Simulation summary

We ran optB86b-vdW on r2SCAN geometries on Ga on Ti's site in Ti5Si3 (P63/mcm) (the lowest of the inequivalent sites) (remark: not checked against measurements) and found that its solution energy (against bulk Ga and bulk Ti) is 1.72 eV. We ran RPBE on r2SCAN geometries on Mn on Ti's site in TiB2 (P6/mmm) (remark: not checked against measurements; may not be converged with the cell's size) and found that its solution energy (against bulk Mn and bulk Ti) is 2.89 eV. We ran PBEsol on r2SCAN geometries on Y on Ta's site in Ta4N5 (I4/m) (remark: not checked against measurements) and found that its solution energy (against bulk Y and bulk Ta) is -0.06 eV. We ran optB86b-vdW on r2SCAN geometries on Zr on Pt's site in PtAl2 (Fm-3m) (rich limits set by the pure elements or spontaneous vacancies, ignoring other compounds) (remark: not checked against measurements) and found that its solution energy (Pt-rich, Zr from bulk Zr) is 4.27 eV and its solution energy (Al-rich, Zr from bulk Zr) is 1.62 eV. When a Sn_Si center in titanium monosilicide (TiSi) (Pnma) (rich limits set by the pure elements or spontaneous vacancies, ignoring other compounds) is calculated with DFT (r2SCAN) (remark: not checked against measurements), the solution energy (Ti-rich, Sn from bulk Sn) is 0.32 eV and the solution energy (Si-rich, Sn from bulk Sn) is 1.93 eV. When a Fe_Ti center in titanium disilicide (TiSi₂) (Cmcm) (rich limits set by the pure elements or spontaneous vacancies, ignoring other compounds) is calculated with RPBE on r2SCAN geometries (remark: not checked against measurements), the solution energy (Ti-rich, Fe from bulk Fe) is 2.15 eV and the solution energy (Si-rich, Fe from bulk Fe) is 0.78 eV. We ran PBEsol on r2SCAN geometries on a Fe_C center in AlTa₂C (P6₃/mmc) (remark: not checked against measurements) and found that its solution energy (against bulk Fe and diamond) is 5.33 eV. We ran optB86b-vdW on r2SCAN geometries on a Reᵢ center in iridium oxide (IrO₂) (P4₂/mnm) (remark: not checked against measurements; it pushes an atom of Ir off its site) and found that its solution energy (against bulk Re) is 4.21 eV. We ran PBEsol on r2SCAN geometries on K on Zr's site in ZrSi2 (Cmcm) (remark: not checked against measurements) and found that its solution energy (against bulk K and bulk Zr) is 5.07 eV. We ran RPBE on r2SCAN geometries on an extra Nb atom in amorphous Ti37Al27C36 (relaxed from the largest voids, mean over sites) (remark: not checked against measurements; a learned potential made the glass; an estimate, as the glass settled further at some sites) and found that its solution energy (against bulk Nb) is 0.14 eV. We ran DFT (r2SCAN) on a Rh_Hf center in hafnium carbide (HfC) (Fm-3m) (rich limits set by the pure elements or spontaneous vacancies, ignoring other compounds) (remark: not checked against measurements) and found that its solution energy (Hf-rich, Rh from bulk Rh) is 3.75 eV and its solution energy (C-rich, Rh from bulk Rh) is 2.30 eV. When an extra Co atom in amorphous Ta2O5 (charge 0, mean over cells' lowest sites) is calculated with PBEsol on r2SCAN geometries (remark: not checked against measurements; a learned potential made the glass; charge or spin leaves the guest in some cells; an electronic state is unsure; this method may prefer other sites), the solution energy (against bulk Co) is 2.15 eV and the solution energy (against a free Co atom) is -3.67 eV. We ran DFT (r2SCAN) on an Ir_N center in niobium nitride (NbN) (P-6m2) (rich limits set by the pure elements or spontaneous vacancies, ignoring other compounds) (remark: not checked against measurements) and found that its solution energy (Nb-rich, Ir from bulk Ir) is 6.92 eV and its solution energy (N-rich, Ir from bulk Ir) is 9.58 eV. When a substitutional vanadium impurity at the Al site in titanium trialuminide (TiAl₃) (I4/mmm) (the lowest of the inequivalent sites) is calculated with RPBE on r2SCAN geometries (remark: not checked against measurements), the solution energy (against bulk V and bulk Al) is 0.77 eV. When a Pd_Si center in rhodium silicide (RhSi) (Pnma) (rich limits set by the pure elements or spontaneous vacancies, ignoring other compounds) is calculated with RPBE on r2SCAN geometries (remark: not checked against measurements), the solution energy (Rh-rich, Pd from bulk Pd) is 1.24 eV and the solution energy (Si-rich, Pd from bulk Pd) is 2.82 eV. We ran DD-PBE0 on r2SCAN geometries on an extra Ti atom in amorphous Si3N4 (charge +2, Fermi level at mid-gap, mean over cells' lowest sites) (remark: not checked against measurements; a learned potential made the glass; the guest binds to a flaw of the glass in some cells; charge or spin leaves the guest in some cells; this method may prefer other sites) and found that its solution energy (against a free Ti atom) is -4.43 eV. When a Gaᵢ center in cobalt disilicide (CoSi₂) (Fm-3m) is calculated with PBEsol on r2SCAN geometries (remark: not checked against measurements; a lower, disordered structure isn't counted; it pushes an atom of Co off its site), the solution energy (against bulk Ga) is 1.58 eV. We ran r2SCAN+rVV10 on one Xe atom in amorphous-phase GeS₂ (at one cell's lowest site, centred 3.11 Å from the nearest atom of the undisturbed glass, closest contact Xe to Ge 3.43 Å) (remark: not checked against measurements; a learned potential made the glass) and found that its solution energy (from the free gas, negative if bound) is -0.13 eV and its zero-point correction to the solution energy is 0.01 eV. We ran PBE0-D3(BJ) on r2SCAN+rVV10 geometries on one Ar atom in amorphous-phase Hf₂Si₂O₅N₂ (at one cell's lowest site, centred 2.68 Å from the nearest atom of the undisturbed glass, closest contact Ar to O 2.84 Å) (remark: not checked against measurements; a learned potential made the glass) and found that its solution energy (from the free gas, negative if bound) is 0.12 eV. When an Au_V center in divanadium nitride (V₂N) (P-31m) is calculated with optB86b-vdW on r2SCAN geometries (remark: not checked against measurements), the solution energy (against bulk Au and bulk V) is 4.34 eV. When Sn on Ru's site in Ru2Al3 (I4/mmm) (rich limits set by the pure elements or spontaneous vacancies, ignoring other compounds) is calculated with optB86b-vdW on r2SCAN geometries (remark: not checked against measurements), the solution energy (Ru-rich, Sn from bulk Sn) is 2.71 eV and the solution energy (Al-rich, Sn from bulk Sn) is 1.04 eV. When Ir on Ta's site in Ta4N3 (I4/mmm) (vacancy-ordered rock-salt structure, the lowest of the inequivalent sites) is calculated with PBEsol on r2SCAN geometries (remark: not checked against measurements), the solution energy (against bulk Ir and bulk Ta) is 3.10 eV. We ran r2SCAN+rVV10 on rescaled r2SCAN geometries on I trapped at a vacancy of N in dititanium nitride (Ti₂N) (P4₂/mnm) (I next to 8 Ti and 3 N, host Ti displaced off the lattice sites, including the vacancy's formation, I taken from HI with release of H2, removed N referred to the pure element) (remark: not checked against measurements) and found that its solution energy (without zero-point energy) is 10.12 eV and its solution energy (with zero-point energy from r2SCAN) is 10.15 eV. We ran DD-PBE0 on r2SCAN geometries on titanium interstitial in amorphous In₂O₃ (charge +4, Fermi level at mid-gap, mean over cells' lowest sites) (remark: not checked against measurements; a learned potential made the glass) and found that its solution energy (against a free Ti atom) is -14.77 eV. When B trapped at a vacancy of N in AlTi₂N (P6₃/mmc) (B next to 6 Ti, including the vacancy's formation, B taken from B2H6 with release of H2, removed N referred to the pure element) is calculated with r2SCAN+rVV10 on rescaled r2SCAN geometries (remark: not checked against measurements), the solution energy (without zero-point energy) is 3.17 eV and the solution energy (with zero-point energy from r2SCAN) is 2.85 eV. We ran r2SCAN+rVV10 on rescaled r2SCAN geometries on S trapped at a vacancy in titanium (Ti) (P6₃/mmc) (S next to 10 Ti, including the vacancy's formation, S taken from S2 gas) (remark: not checked against measurements) and found that its solution energy (without zero-point energy) is -2.01 eV and its solution energy (with zero-point energy from r2SCAN) is -1.99 eV. We ran PBEsol on rescaled r2SCAN geometries on B trapped at a vacancy of N in tantalum nitride (TaN) (P-62m) (B next to 5 Ta, including the vacancy's formation, B taken from B2H6 with release of H2, removed N referred to the pure element) (remark: not checked against measurements) and found that its solution energy (without zero-point energy) is 2.50 eV and its solution energy (with zero-point energy from r2SCAN) is 2.21 eV. When F trapped at a vacancy of C in VC (Fm-3m) (F next to 6 V and 12 C, including the vacancy's formation, F taken from F2 gas, removed C referred to the pure element) is calculated with RPBE on rescaled r2SCAN geometries (remark: not checked against measurements; run without spin, though r2SCAN would give the crystal moments), the solution energy (without zero-point energy) is -2.76 eV and the solution energy (with zero-point energy from r2SCAN) is -2.74 eV. When Sc on Ti's site in TiC (Fm-3m) is calculated with DFT (r2SCAN) (remark: not checked against measurements), the solution energy (against bulk Sc and bulk Ti) is 1.31 eV. We ran RPBE on r2SCAN geometries on a Li_Ta center in tantalum hemicarbide (Ta₂C) (P-3m1) (rich limits set by the pure elements or spontaneous vacancies, ignoring other compounds) (remark: not checked against measurements) and found that its solution energy (Ta-rich, Li from bulk Li) is 2.84 eV and its solution energy (C-rich, Li from bulk Li) is 1.85 eV. When Sb on C's site in W2C (P-31m) (the lowest of the inequivalent sites) is calculated with DFT (r2SCAN) (remark: not checked against measurements), the solution energy (against bulk Sb and diamond) is 7.43 eV. We ran optB86b-vdW on r2SCAN geometries on Mg on Si's site in MoSi2 (I4/mmm) (rich limits set by the pure elements or spontaneous vacancies, ignoring other compounds) (remark: not checked against measurements; may not be converged with the cell's size) and found that its solution energy (Mo-rich, Mg from bulk Mg) is 0.49 eV and its solution energy (Si-rich, Mg from bulk Mg) is 1.18 eV.